DFT results

At the r²SCAN level, the (10-1) surface of ThHf2O6 (C2/m) shows an ionization potential of 6.77 eV. At the r2SCAN+rVV10 level, TaOBr3 (20-1) (C2/m) shows an ionization potential of 7.21 eV.